Computed values

The removal of one surface atom as SiHBr2(g) on initially bare Si(111), with adatoms and rest atoms (2×2), after adsorbing 5.9 HBr per nm² (1.53 nm² cell) was studied in rev-vdW-DF2//r2SCAN+rVV10 (remark: not checked against measurements; a rebuilt layer, which a real surface needn't reach; an upper bound), where its energy cost of removal at the easiest site found, with any ligands abstracted from the surface equals 3.03 eV.
Within HSE06//r2SCAN+rVV10, the removal of one surface atom as GeF(g) on Ge(111), with one H on each top Ge atom, after replacing 7.2 H per nm² by F (1.25 nm² cell) (remark: not checked against measurements; an upper bound) is found to have an energy cost of removal at the easiest site found, with any ligands abstracted from the surface of 4.38 eV.
The removal of one surface atom as H2O(g) on initially uncovered monoclinic-phase HfO$_{2}$ (-111) facet following adsorption of 5.3 HCl per square nanometre (1.31 nm² supercell) was studied in HSE06//r2SCAN+rVV10 (remark: not checked against measurements; a rebuilt layer, which a real surface needn't reach; an upper bound), where its energy cost of removal at the easiest site found, with any ligands abstracted from the surface equals 1.22 eV.
The removal of one surface atom as SrF2(g) on tetragonal SrTiO$_{3}$(001) surface with SrO termination, bare to begin with, plus 7.4 adsorbed HF per nm² (1.21 nm² supercell) was studied in RPBE//r2SCAN+rVV10 (remark: not checked against measurements; a rebuilt layer, which a real surface needn't reach; an upper bound), where its energy cost of removal at the easiest site found, with any ligands abstracted from the surface equals 2.90 eV.
The removal of one surface atom as TiF4(g) on initially clean anatase TiO$_{2}$(001) after adsorption of 5.5 HF/nm² (1.28 nm² supercell) was studied in HSE06//r2SCAN+rVV10 (remark: not checked against measurements; a rebuilt layer, which a real surface needn't reach; an upper bound; the starting surface has a lower form), where its energy cost of removal at the easiest site found, with any ligands abstracted from the surface equals 2.08 eV.
Within rev-vdW-DF2//r2SCAN+rVV10, the removal of one surface atom as TiBr3(g) on rearranged form of bare C54-TiSi2(001), after adsorbing 11.5 Br per nm² (1.57 nm² cell) (remark: not checked against measurements; a rebuilt layer, which a real surface needn't reach; an upper bound) is found to have an energy cost of removal at the easiest site found, with any ligands abstracted from the surface of 2.02 eV.
The removal of one surface atom as Ir(g) on initially unpassivated iridium (111) surface with oxygen adsorbed to an areal density of 7.9 atoms/nm² (0.76 nm² supercell) was studied in rev-vdW-DF2//r2SCAN+rVV10 (remark: not checked against measurements; an upper bound), where its energy cost of removal at the easiest site found, with any ligands abstracted from the surface equals 8.45 eV.
The removal of one surface atom as SiBr(g) on H-passivated 4H-SiC(0001), one H per surface Si, after H→Br exchange of 3.1 atoms per nm² (0.98 nm² supercell) was studied in RPBE//r2SCAN+rVV10 (remark: not checked against measurements; an upper bound; on the hexagonally stacked one of this polytype's two terraces), where its energy cost of removal at the easiest site found, with any ligands abstracted from the surface equals 8.03 eV.
The removal of one surface atom as AgO(g) on initially unpassivated silver (111) surface with oxygen adsorbed to an areal density of 10.4 atoms/nm² (0.86 nm² supercell) was studied in rev-vdW-DF2//r2SCAN+rVV10 (remark: not checked against measurements; a rebuilt layer, which a real surface needn't reach; an upper bound), where its energy cost of removal at the easiest site found, with any ligands abstracted from the surface equals 3.98 eV.
The removal of one surface atom as PdCl2(g) on initially unpassivated palladium (100) surface with chlorine adsorbed to an areal density of 13.2 atoms/nm² (1.21 nm² supercell) was studied in rev-vdW-DF2//r2SCAN+rVV10 (remark: not checked against measurements; a rebuilt layer, which a real surface needn't reach; an upper bound; its electronic state is in doubt; r2SCAN+rVV10's magnetism here may be an artefact), where its energy cost of removal at the easiest site found, with any ligands abstracted from the surface equals 2.87 eV.
The removal of one surface atom as YBr3(g) on OH-covered bixbyite-type Y$_{2}$O$_{3}$(111) with 3.1 nm⁻² bridge-bonded OH, after one-for-one Br-for-OH exchange of 3.1 OH nm⁻² (1.94 nm² supercell) was studied in r2SCAN+rVV10 (remark: not checked against measurements; an upper bound), where its energy cost of removal at the easiest site found, with any ligands abstracted from the surface equals 8.45 eV.
The removal of one surface atom as Cu(g) on initially bare Cu(100), after adsorbing 11.8 F per nm² (1.01 nm² cell) was studied in RPBE//r2SCAN+rVV10 (remark: not checked against measurements; a rebuilt layer, which a real surface needn't reach; an upper bound), where its energy cost of removal at the easiest site found, with any ligands abstracted from the surface equals 2.99 eV.